Compound & Symmetry & Case & Method & Remark & Result \\
\hline
amorphous In-Ga-Zn oxide (In:Ga:Zn = 2:3:1) & - & O atom (bonded to 2 In and 1 Ga; 2.79 Å from the defect) at interstitial H (charge -1; as H on metal; nearest metals In at 1.9 Å, In at 2.0 Å, Ga at 2.7 Å, In at 3.1 Å and Zn at 3.2 Å) & r2SCAN meta-GGA & not checked against measurements; a learned potential made the glass; usually not the lowest form at this charge; includes a lasting rearrangement of the glass; without the cell's charged background, about 0.2 eV higher per unit of positive charge; with the core hole its sign may differ & initial-state O 1s binding energy relative to the average for oxygen in the defect-free film -0.09 eV; defect-induced initial-state shift in the O 1s binding energy of the same atom -0.06 eV \\
gas-phase dissociation Ru(CO)3(NCMe) → Ru(CO)2(NCMe) + CO & - & NCMe: acetonitrile & ωB97M-V//ωB97X-D3(BJ) & not checked against measurements & bond dissociation energy D_0 1.37 eV \\
reaction Rh(cod)(Cp)* → Rh(Cp)* + cod* on Rh(111) precovered with 1.3 (Cp) per nm² & - & 1.57 nm² cell, cod: 1,5-cyclooctadiene & RPBE//rev-vdW-DF2 & DFT didn't follow the whole path; the reactant is unbound in this method, so this means little & activation energy from the adsorbed reactant 2.00 eV \\
Ru$_2$Al$_3$ & No. 139 & Zn diffusing by the vacancy mechanism, Al-site substitutional–vacancy pair, vacancy also on the Al site & r2SCAN meta-GGA & - & q$_{Bader}$(Zn) at the transition state -0.14 e; Zn magnetic moment at the saddle point 0 μB; relaxation volume ΔV$_{rel}$ at the transition state -6.6 Å3; shortest Zn–Al separation in the transition-state geometry 2.52 Å; shortest Zn–Ru separation in the transition-state geometry 2.54 Å \\
amorphous indium-gallium oxide (1:2 In:Ga) & - & Ga atom (bonded to 4 O; 2.59 Å from the defect) at interstitial H (charge -1; as a hydroxyl; nearest metals In at 2.5 Å, In at 2.5 Å, Ga at 2.5 Å, Ga at 2.6 Å and In at 2.6 Å) & LAK on r2SCAN geometries & such values missed their lab check; a learned potential made the glass; metals trap two of the electrons, and in HSE06 such forms are almost never as stable as charge +1; the sign means little, as η is near 1 & C_Q (e²qQ/h) of ⁷¹Ga -28.0 MHz \\
GaAlSb$_2$ & No. 115 & Te$_{\mathrm{Sb}}$ defect, chemically ordered alloy & DD-RSH-CAM + a hydrogenic model with r2SCAN's band mass & spin-orbit coupling matters here, and is left out; this method missed its lab check & trap level E$_t$ − E$_v$ (+/0) 1.15 eV; trap depth E$_c$ − E$_t$ (+/0) 0.01 eV \\
zirconium disilicide & No. 63 & C hopping between interstitial positions, ∥ [001] (fastest axis), P_CH$_4$ = P_H$_2$ = 1 bar, dilute behavior assumed, formation of compound phases excluded & RPBE + harmonic transition-state theory on rescaled r2SCAN geometries and vibrations & not checked against measurements; the barrier within one plane is at rougher settings; one hop wasn't confirmed by a DFT saddle, so a barrier may be higher & log10 permeability in atoms/(m·s) at 100 °C -36.3; log10 permeability in atoms/(m·s) at 400 °C -7.8; log10 permeability in atoms/(m·s) at 800 °C 5.6 \\
α-cristobalite SiO2(101) with 4.9 single silanols per nm² & - & band of the bend of OH bonded to Si (the highest in wavenumber of 3 such; one mode per cell) at the reacting site after the step O-Ru(C5H5)(CO)2* + H2O → O-Ru(OH)(CO)2* + CpH (earlier: RuCpEt(CO)2 binds at O-H and loses Et as C2H6), 1.6 nm² cell & r2SCAN+rVV10 & such values missed their lab check in r2SCAN+rVV10; the product may have lower forms & harmonic vibrational wavenumber ν̃ 1256 cm-1; harmonic vibrational frequency upon H-to-D isotopic substitution 911 cm-1 \\
magnesium oxide & - & Fe$_{\mathrm{i}}$ defect, defect charge +3, spin moment 5 μ$_B$, concentration 1·10²⁰ cm⁻³, neglecting scattering by free electrons and holes & PBEsol (partly with r2SCAN force constants) + T-matrix and Boltzmann transport & the same calculation in r2SCAN missed its lab check on dopants that give free carriers; the defect's scattering is probably a little low; leaves out scattering by the defect's spin or reorientation & κ$_{lat}$(200 K) 38.2 W/(m K); κ$_{lat}$(400 K) 23.9 W/(m K); κ$_{lat}$(600 K) 17.2 W/(m K) \\
bare C54-phase TiSi$_2$(001) & - & surface Ti atom (bonded to 8 Si, and to F of the adsorbate; 0.2 Å above the adsorbate-free surface's top heavy atom; one of 2 alike) beside reacted SF4 (split into S (on Si and Ti), 3 × F (on Ti) and F (on Si and Ti)), 0.64 nm⁻² coverage & PBEsol ΔSCF on r2SCAN+rVV10 geometries & its lab check passed, but had no case like this; the thin slab distorts; the surface is metastable, as it has a lower form; its calibration, in a metal, may not carry over; other products may be lower & Ti 2p3/2 BE (vs. E$_F$, one-point calibration to experiment) 454.42 eV \\
an extra O atom in amorphous Hf41Si11N48 & - & mean over cells, without zero-point energy & r2SCAN meta-GGA & not checked against measurements; an unconverged hop may be higher; the glass itself settled at a saddle, which makes this unsure; a most stable site has a host atom moved to another place, and a lower one may have been missed; for H in metallic glasses such barriers are mostly above the measured ones; a learned potential made the glass & diffusion activation energy E$_D$ 2.87 eV \\
tetragonal STO & No. 140 & Pd$_{\mathrm{Ti}}$ defect, charge -1, spin 1/2, about C1 symmetry, nucleus: O with 1 Ti at 1.94 Å, 1 Pd at 1.99 Å and 4 Sr at 2.62 to 2.89 Å, 1.99 Å from the atom with the most spin & r2SCAN on HSE06 geometries & some of the distortion may be the host's own; in a test radical the isotropic part was over 25% off the all-electron value & a$_{iso}$(¹⁷O) -16.6 MHz; electron–nuclear dipolar coupling constant T for ¹⁷O (A∥ = A$_{iso}$ + 2T) -2.18 MHz \\
hafnia & No. 29 & (C$_{\mathrm{O}}$ + C$_{\mathrm{O}}$) complex, charge 0, at a 4-fold site of O, C1 symmetry, atom: the other of the defect's two C, with 1 C, 4 Hf and 2 O as neighbours & r2SCAN meta-GGA & - & Einstein wavenumber ν̃_E in the stiffest direction with the remaining atoms held fixed 1000 cm-1; middle principal Einstein frequency of the atom with the rest of the lattice held fixed 707 cm-1; single-atom vibrational frequency in the softest direction with all other atoms frozen 409 cm-1 \\
aluminum (111) (clean starting surface, added oxygen coverage 7.3 nm⁻²) & - & recoil ejection of O from the surface, oxygen at the very top of the slab, attached through 3 O–Al bonds, recoiling perpendicularly outward, 0 K, 0.83 nm² cell & r2SCAN molecular dynamics & this method missed its lab check on differences between elements' cohesive energies; from the kinematics of one elastic head-on hit from behind, so not a sputtering threshold & He ion energy at which the maximum energy transfer equals the threshold recoil energy 16.2 eV; Ne ion energy at which the maximum energy transfer equals the threshold recoil energy 10.5 eV; Ar ion energy at which the maximum energy transfer equals the threshold recoil energy 12.7 eV; Kr ion energy at which the maximum energy transfer equals the threshold recoil energy 19.2 eV; Xe ion energy at which the maximum energy transfer equals the threshold recoil energy 26.7 eV; minimum electron kinetic energy needed to reach the recoil threshold 70.6 keV \\
α-PbO2-type TiO2 with 2 W for Ti and 1 Ti vacancy in 16 formula units & - & minimum-energy configuration among those examined, symmetry C2, at zero applied stress & r2SCAN+rVV10 & not checked against measurements; the α-PbO2-type cell's phonons weren't tested & mean bond distance around Ti 1.936 Å; Ti-site ECoN 5.4; mean bond distance around W 1.879 Å; W-site ECoN 5.2 \\
zinc-blende ZnSe & F-43m & Al on Zn's site next to a vacancy of Zn, in its lowest form at each charge & HSE06 hybrid DFT & not checked against measurements & formation enthalpy change ΔH$_f$ of the defect (q = -1, E$_F$ = E$_{VBM}$) at -1.5% hydrostatic volumetric strain -78 meV; formation enthalpy change ΔH$_f$ of the defect (q = -1, E$_F$ = E$_{VBM}$) at +1.5% hydrostatic volumetric strain 63 meV; ΔE$_f$ at -2% biaxial strain in the (001) plane, lowest-energy defect orientation, q = -1, E$_F$ = E$_{VBM}$ -164 meV; ΔE$_f$ at +2% biaxial strain in the (001) plane, lowest-energy defect orientation, q = -1, E$_F$ = E$_{VBM}$ -51 meV; formation energy at -1% strain under [110] uniaxial stress relative to the unstrained crystal, charge state -1, energetically most favourable orientation, Fermi level at the valence band maximum -68 meV; formation energy at +1% strain under [110] uniaxial stress relative to the unstrained crystal, charge state -1, energetically most favourable orientation, Fermi level at the valence band maximum -14 meV \\
orthorhombic Pca2_1 Hf$_{0.5}$Zr$_{0.5}$O$_2$:Mg (3.12% of cation sites) with compensating vacancies on 1.56% and additional uncompensated vacancies on 1.56% of the O sites & - & zero external stress, one special quasi-random Zr$_{16}$Hf$_{15}$MgO$_{62}$ cell, domain-wall-free switching with interchange of the spacer and polar layers & DFT-LDA & not checked against measurements & energy barrier for polarization reversal 51.4 meV per formula unit; ΔE(reversed − initial), same dopant site occupancy 24.2 meV per formula unit; spontaneous polarization P$_s$ (half the switched charge along c) 52.0 μC/cm2 \\
gaseous Cu(OMe)2 & - & name: dimethoxocopper & binary-encounter-Bethe (BEB) theory on Hartree-Fock orbitals with an ωB97M-V threshold & not checked against measurements; its ionization threshold is unsure & Maxwell-averaged electron ionisation rate coefficient ⟨σv⟩ at T$_e$ = 2 eV 1.9e-16 m³/s; Maxwell-averaged electron ionisation rate coefficient ⟨σv⟩ at T$_e$ = 3 eV 1.6e-15 m³/s \\
Ge(111), with one H on each top Ge atom & - & band of the Ge-H stretch of GeH bonded to three Ge (4 modes per cell) at the reacting site after the step Ge-H* + Hf(NMe2)4 → Ge-Hf(NMe2)3* + HNMe2, 1.2 nm² cell & r2SCAN+rVV10 & the product may have lower forms & harmonic vibrational frequency (intensity-weighted average) 2026 cm-1; 0→1 transition wavenumber (Morse oscillator estimate) 1943 cm-1; harmonic vibrational frequency upon H-to-D isotopic substitution 1442 cm-1 \\
β-gallium(III) oxide & No. 12 & Nb$_{\mathrm{Ga}}$ defect, Ga_oct site, q = +1, 1 unpaired electron, phonon–free-carrier scattering neglected, directional average & HSE06 (partly with r2SCAN force constants) + T-matrix and Boltzmann transport & the same calculation in r2SCAN missed its lab check on dopants that give free carriers; the defect's scattering is probably a little low; leaves out scattering by the defect's spin or reorientation & critical defect concentration for a 10% drop in κ$_L$ at 300 K 1.5e+20 cm^-3 \\
amorphous InGaZnO_x (In/Ga/Zn molar ratio 2/1/3) & - & Zn atom (neighbours O at 1.96, 1.99 and 1.99 Å; H at 1.65 Å; nearest metal Zn at 2.81 Å; 1.65 Å from the defect) at an O vacancy holding two H (charge +2; as one H on metal and a hydroxyl; the missing O was bonded to 1 Ga and 3 Zn; nearest metals Zn at 1.9 Å, Zn at 2.0 Å, Zn at 2.3 Å, Ga at 3.1 Å and Zn at 3.4 Å) & r2SCAN meta-GGA & such values missed their lab check; a learned potential made the glass; the sign means little, as η is near 1 & ⁶⁷Zn quadrupolar coupling constant C_Q -9.4 MHz; η (EFG) 0.98 \\
amorphous Si3N4 with 4.3 F and 4.3 NH per nm² & - & etch step (*N)3SiF + Cl(g) → (*N)2SiClF + *N• (Cl• breaking the Si-N back bond, from the Si side), at a site with one Si that starts bonded to F at 1.58, N at 1.73, N at 1.77 and N at 1.80 Å, whose 1.80 Å bond breaks, 1.16 nm² cell & r2SCAN+rVV10 & this method missed its lab check on barriers; a barrierless path may exist; a lower path may exist; for an etchant aimed at that atom, though a free one may go elsewhere; its edge-sharing tetrahedra may be unusually reactive; one patch of a glass that a learned potential made; one site of one small amorphous model; semilocal DFT tends to lower or remove radicals' barriers; the surface is metastable, as it has a lower form & activation energy from the adsorbed state 0.48 eV; reverse barrier 1.34 eV \\
SiH$_3$N(CH$_3$)$_2$* dissociation into N(CH$_3$)$_2$* and SiH$_3$* on the Si/Ti-terminated Ti$_5$Si$_3$(0001) surface & - & - & RPBE//rev-vdW-DF2 & not checked against measurements; the program warned about an electronic state & reaction energy with each species adsorbed separately -0.20 eV \\
an N vacancy near the interface of HfO2 on GaN(0001) & - & 1.5 Å into the GaN from interface 1, the Ga face, (0001), of GaN against HfO2, at a site bonded to 4 Ga & HSE06 hybrid DFT & one site in one model; one charge is only metastable; not converged with the cell's size; this method missed its lab check; includes rebonding & vertical trap level above E$_V$ of GaN, charge state -2 → -1 2.86 eV; E$_{rel}$ (q: -2 → -1, after the vertical transition) 0.96 eV; mass-weighted distortion ΔQ (-1/-2) 19.0 amu^½ Å \\
amorphous indium-zinc oxide (5:1 In:Zn) & - & O atom (bonded to 3 In and 1 Zn at 1.99 to 2.37 Å) (the higher in coupling of 2 such), defect-free, melt-quenched sample 6 & LAK on r2SCAN geometries & such values missed their lab check; a learned potential made the glass; the sign means little, as η is near 1 & ¹⁷O NMR quadrupolar coupling parameter C_Q 3.07 MHz \\
monoclinic ZrO2 & P21/c & interstitial C, net spin 1 μB at charge +1 and 0 μB at charge 0 & HISS & one charge is never the lowest (negative U); the host also self-traps holes; such values missed their lab check & FWHM at 0 K of the luminescence from hole capture by a centre of charge 0 0.67 eV \\
Si on Ga's site with added H near the interface of Al2O3 on Al0.25Ga0.75N(0001) & - & 3.4 Å into the Al0.25Ga0.75N from interface 1, the Ga face, (0001), of Al0.25Ga0.75N against Al2O3 & HSE06 hybrid DFT & one site in one model; shallow levels aren't counted; the passivant doesn't stay bonded at the defect & energetically favoured charge state with E$_F$ at the top of the Al$_{0.25}$Ga$_{0.75}$N valence band 2 e; charge state with the lowest formation energy for E$_F$ at the CBM of Al$_{0.25}$Ga$_{0.75}$N 0.00 e \\
platinum dialuminide & No. 225 & Bi diffusing by the vacancy mechanism, Al-site substitutional–vacancy pair, vacancy also on the Al site & RPBE on r2SCAN geometries & the same calculation in r2SCAN missed its lab check & activation energy for diffusion with a frozen-in vacancy concentration 0.44 eV \\
hafnon (hafnium silicate) & - & (P$_{\mathrm{Si}}$ + V$_{\mathrm{Si}}$) complex, charge 0, spin 1/2, about C1 symmetry, nucleus: Hf with 8 O at 1.94 to 2.39 Å, 4.29 Å from the atom with the most spin & HSE06 hybrid DFT & - & Voronoi spin population of the atom 0.002 electrons; d-orbital spin population in the atom's PAW sphere 0.003 electrons \\
*MoO$_2$I$_2$ → *MoO$_2$I + *I over Mo(111) & - & - & harmonic transition-state theory on RPBE//rev-vdW-DF2 & a pose with a barely broken bond is lower; it probably has a faster way to split & base-10 logarithm of the per-site reverse rate constant in s⁻¹ at 300 °C and unit coverages 5.7 \\
amorphous InGaZnO_x (In/Ga/Zn molar ratio 4/1/1) & - & In atom (bonded to 6 O at 2.08 to 2.45 Å), defect-free, melt-quenched sample 7 & r2SCAN with semicore states & such values missed their lab check, which had only other elements; a learned potential made the glass & indium-115 quadrupolar coupling C_Q -234 MHz \\
hydroxylated α-Al2O3(0001), with 15.3 bridging OH per nm² & - & reaction O-WCl4* + H2O → O-WCl3(OH)* + HCl (co-reactant's ligand exchange; following O-H* + WCl5 → O-WCl4* + HCl; the grafted W is bonded to one O of the surface), 1.37 nm² cell & r2SCAN+rVV10 & - & transition-state interatomic distance of the H–Cl bond made in the reaction 1.77 Å; transition-state interatomic distance of the W–O bond made in the reaction 2.12 Å; transition-state interatomic distance of the O–H bond broken in the reaction 1.05 Å; transition-state interatomic distance of the W–Cl bond broken in the reaction 3.41 Å; lower bound on the imaginary frequency of the transition state 103 cm-1 \\